Computed values

## OH- and NH-terminated β-Si₃N₄(0001) (6.0 OH/nm², 6.0 NH/nm²), H2 adsorbed on a full inhibitor layer of (dimethylamino)trimethylsilane (bound by SiMe3(NMe2) + H* → SiC3H9* + C2H7N; 2.0 per nm²), in-plane cell area 1.50 nm²
rev-vdW-DF2//r2SCAN+rVV10 results
remark: r2SCAN+rVV10 missed its lab check on layers' densities and losses; the slab has a lower form
molecular E_ads, negative for exothermic adsorption: -0.03 eV

## IrCp(CO)2 adsorbed on Ir(111)
optB88-vdW//rev-vdW-DF2 results
remark: the same calculation in rev-vdW-DF2 missed its lab check
binding energy to the surface (negative if bound): -3.45 eV
energy of formation from Ir(s), CH₄(g), H₂O(g) and H₂(g): 6.67 eV

## rearranged bare (010)-oriented beta-Ga₂O₃ surface that has adsorbed 10.2 × 10¹⁴ HCl molecules/cm², 1.37 nm² slab cell
HSE06//r2SCAN+rVV10 results
remark: a rebuilt layer, which a real surface needn't reach
energy of the highest occupied electronic state in the slab's upper half, with the vacuum level at zero: -8.59 eV
conduction band minimum of the slab's upper half relative to vacuum: -3.65 eV

## bare monoclinic HfO2(-111), etch step *HfF2 + *O + HF(g) → *HfF2-F + *O-H (HF splitting its H-F bond; once the site has reacted with 2 HF), 1.31 nm² cell
RPBE//r2SCAN+rVV10 results
remark: not checked against measurements
adsorption energy of the unreacted molecule (negative = exothermic): -0.75 eV

## gas-phase reaction Hf(CH3O)(MeCp)2(CH3) + cyclo[NHSiH2NHSiH2] → Hf(NHSiH2NHSiH2OCH3)(MeCp)2(CH3), second reactant: a molecular model of a silazane ring of two Si; surface modeled: silicon nitride
transition-state theory with Eckart tunneling on r2SCAN-D4//ωB97X-D3(BJ) results
remark: not checked against measurements; a structure keeps a stray imaginary mode; overstated, as the saddle lies below the reactants
log10 of the high-pressure-limit rate constant (cm³ molecule⁻¹ s⁻¹) at 100 °C: -16.4
log10 of the high-pressure-limit rate constant (cm³ molecule⁻¹ s⁻¹) at 200 °C: -16.5
log10 of the high-pressure-limit rate constant (cm³ molecule⁻¹ s⁻¹) at 300 °C: -16.5
log10 of the high-pressure-limit rate constant (cm³ molecule⁻¹ s⁻¹) at 400 °C: -16.5

## one Rh atom on free-standing monolayer 1H-MoSe2 with O in place of one Se of the upper face, where it lands from above
r2SCAN+rVV10 results
q_Bader(Rh): 0.25 e
atomic moment of rhodium by Hirshfeld analysis: 0.89 μB
total spin magnetic moment: 1 μB
shortest Rh-O distance: 2.19 angstrom
shortest Rh-Se distance: 2.39 angstrom
shortest Rh-Mo distance: 2.66 angstrom

## gas-phase reaction Al(CH3CH(CH3)O)(CH3)2 + cyclo[OSiH2OSiH2OSiH2] → Al(OSiH2OSiH2OSiH2CH3)(CH3CH(CH3)O)(CH3), second reactant: a molecular model of a siloxane ring of three Si; surface modeled: silica
r2SCAN-D4//ωB97X-D3(BJ) results
remark: not checked against measurements
ΔH‡(298 K) relative to separated reactants on the singlet surface: 20.0 kJ/mol

## gaseous InCl2(OEt), name: dichloro(ethoxo)indium
ωB97M-V//ωB97X-D3(BJ) results
In 5s weight in the excess-electron MO of the relaxed anion: 38 %
In 5p weight in the excess-electron MO of the relaxed anion: 25 %
Cl 3p weight in the excess-electron MO of the relaxed anion: 20 %
O 2p weight in the excess-electron MO of the relaxed anion: 7 %
fraction of the excess-electron orbital not spanned by the occupied free-atom shells at the anion equilibrium geometry: 6 %
root-mean-square (RMS) radius of the orbital occupied by the extra electron in the geometry-optimized anion: 2.1 angstrom

## amorphous SiO₂ with a methylated surface, used as a model of SiOCH, having 2.8 Si-CH₃ and 1.4 OH per square nanometer, trimethoxy(phenyl)silane adsorbed, in-plane cell area 1.45 nm², pressure of the gas 10 Pa
transition-state theory on ωB97M-V//r2SCAN+rVV10 results
remark: not checked against measurements; one patch of a glass that a learned potential made; the slab may have a lower form
log10(equilibrium coverage) of the molecularly adsorbed species at 250 °C, as a fraction of sites and with reactions neglected: -4.8

## reaction AlH3(N(CH3)3)* → AlH2(N(CH3)3)* + H* on Al-terminated θ-CuAl2(001)
optB88-vdW//rev-vdW-DF2 results
remark: this method puts whole depositions too far uphill
surface reaction energy ΔE, each adsorbate in its own cell: 0.31 eV

## gas-phase electron-impact dissociative ionization BH₂(PH₃) + e⁻ → PH₃⁺ + BH₂ + 2e⁻
ωB97M-V//ωB97X-D3(BJ) results
remark: not checked against measurements
thermochemical threshold at 0 K: 11.33 eV

## wurtzite Al₀.₆₇Sc₀.₃₃N co-doped with Mg (8.33% of cation sites) and Ti (8.33% of cation sites), σ = 0, Al₂₄Sc₁₆Ti₄Mg₄N₄₈ SQS (one configuration), homogeneous P reversal, wurtzite → h-BN-like → inverted wurtzite
DFT-r2SCAN results
remark: not checked against measurements
activation barrier for ferroelectric switching: 37.6 meV per formula unit
energy difference between the reversed and initial states at fixed dopant positions: 11.3 meV per formula unit
½ΔP on switching, c-axis component: 99.9 μC/cm2

## decomposition of chemisorbed or physisorbed CH₃CHCH to surface-bound CH₂CHCH and H on Al/Co-terminated CoAl(110)
r2SCAN+rVV10//rev-vdW-DF2 results
remark: not checked against measurements; the slab's lower magnetic state isn't used
surface reaction energy ΔE, each adsorbate in its own cell: -0.17 eV

## polar dissociation of an isolated SiH₂FBr molecule to SiHFBr⁺ and H⁻ by electron impact
ωB97M-V//ωB97X-D3(BJ) results
remark: not checked against measurements
thermochemical threshold at 0 K: 11.01 eV

## gaseous aminotrimethylsilane (SiMe3(NH2)), C atom (bonded to 3 H and Si; one of 3 alike), isolated molecule
r2SCAN+rVV10 results
bond distance R(C–H): 1.09 angstrom
bond distance R(C–Si): 1.87 angstrom

## net ALD reaction IrF₆(g) + 3/2 Al(CH₃)₃(g) → IrAl(s) + 9/2 CH₃F(g) + 1/2 AlF₃(g)
r2SCAN+rVV10//rev-vdW-DF2 results
remark: this method missed its lab check, putting depositions too far uphill
ΔEel for the reaction: -7.70 eV
thermodynamic driving force as ΔG of reaction at 200 °C, each gas at 1 bar: -8.84 eV
thermodynamic driving force as ΔG of reaction at 300 °C, each gas at 1 bar: -9.10 eV
thermodynamic driving force as ΔG of reaction at 400 °C, each gas at 1 bar: -9.34 eV

## α-quartz germanium oxide in No. 152, B atom occupying a Ge lattice site
DFT-HSE06 results
remark: not checked against measurements
ZPL position for electron capture by a center of charge 0: 3.72 eV
lattice relaxation energy for electron capture by the 0 charge state: 2.25 eV
⟨ħω⟩ (e⁻ capture, initial q = 0): 50 meV
lower bound to the Huang-Rhys S factor for electron capture at a centre in charge state 0: 45.3
classical energy barrier to non-radiative electron capture by the defect in charge state 0: 0.24 eV
luminescence band maximum for radiative capture of an electron by the defect with charge 0: 1.47 eV

## H interstitial near the amorphous ZrO₂/amorphous Al₂O₃ interface, 3.3 Å from interface 1 in a-ZrO₂, bonded to 1 O for q = +1 and to 2 Zr for q = -1
HISS results
remark: one site in one model; one charge is only metastable; the glass itself may hold the carrier; the same calculation in HSE06 missed its lab check
E(+1/0) − EV, with EV of amorphous ZrO₂: 6.48 eV

## gas-phase electron-impact dissociative ionization PF₄ + e⁻ → F⁺ + PF₃ + 2e⁻
CCSD(T)//ωB97X-D3(BJ) results
remark: not checked against measurements
thermochemical threshold at 0 K: 19.65 eV

## InGaZnO₄ (amorphous), O atom (bonded to 1 In, 1 Ga and 2 Zn; 3.04 Å from the defect) at an O vacancy (charge 0; the missing O was bonded to 1 In and 3 Zn; nearest metals Zn at 1.7 Å, Zn at 1.9 Å, In at 2.0 Å, Zn at 2.5 Å and Ga at 3.5 Å)
LAK on r2SCAN geometries results
remark: such values missed their lab check; a learned potential made the glass; it may ionize in a larger cell
NQCC C_Q for ¹⁷O: -2.56 MHz

## gas-phase dissociative electron attachment e⁻ + SiHMe3 → SiMe3 + H⁻
CCSD(T)//ωB97X-D3(BJ) results
remark: not checked against measurements
thermochemical threshold at 0 K: 3.29 eV

## the reaction C2H5* → CH3CH* + H* on Si-terminated C49-TiSi2(021) (axes a < c < b)
r2SCAN+rVV10//rev-vdW-DF2 results
remark: the same calculation in rev-vdW-DF2 missed its lab check
reaction barrier measured from the adsorbed reactant: 1.03 eV

## ordered Ga₀.₁₂₅Al₀.₈₇₅N in No. 8, Ti atom occupying an Al lattice site, ordered alloy, 4b site with 4 N nearest neighbors at an average distance of 1.89 Å, chemical potentials set to those of the pure elements
r2SCAN with HSE06 band edges results
remark: not checked against measurements
formation energy ΔEf with the Fermi level at the center of the bandgap: 0.31 eV
most stable charge state with the Fermi level at midgap: 1 e

## wurtzite AlN in P63mc, N on Al's site, charge -1, spin 1/2, about Cs symmetry, nucleus: Al with 4 N at 1.85 to 1.92 Å, 2.98 Å from the atom with the most spin, mean of 2 alike
r2SCAN on HSE06 geometries results
quadrupole coupling constant CQ(²⁷Al): 5.70 MHz
spin density integrated over the atom's Voronoi cell: 0.005 electrons